Computed values

DFT (r2SCAN) gives an O atom (bonded to 1 In and 2 Zn; to 1 In and 3 Zn without the defect; 1.89 Å from the defect) at an O vacancy (charge +2; the missing O was bonded to 3 In and 1 Zn; nearest metals Zn at 2.0 Å, In at 2.2 Å, In at 2.6 Å, Zn at 2.8 Å and In at 3.2 Å) in amorphous InGaZnO_x (In/Ga/Zn molar ratio 2/1/2) (remark: not checked against measurements; a learned potential made the glass; without the cell's charged background, about 0.2 eV higher per unit of positive charge; with the core hole its sign may differ) an initial-state O 1s binding-energy shift (relative to its element's mean in the defect-free film) of 0.21 eV and an initial-state O 1s binding-energy shift (relative to the same atom without the defect) of -0.28 eV.
DFT (r2SCAN) predicts that an O atom (bonded to 1 In, 1 Ga and 2 Zn; 3.53 Å from the defect) at interstitial H (charge -1; as H on metal; nearest metals Zn at 1.7 Å, In at 1.8 Å, Zn at 2.8 Å, Ga at 3.1 Å and In at 3.2 Å) in amorphous In-Ga-Zn oxide (In:Ga:Zn = 3:1:1) (remark: not checked against measurements; a learned potential made the glass; usually not the lowest form at this charge; without the cell's charged background, about 0.2 eV higher per unit of positive charge; with the core hole its sign may differ) has an initial-state O 1s binding-energy shift (relative to its element's mean in the defect-free film) of 0.08 eV and an initial-state O 1s binding-energy shift (relative to the same atom without the defect) of 0.04 eV.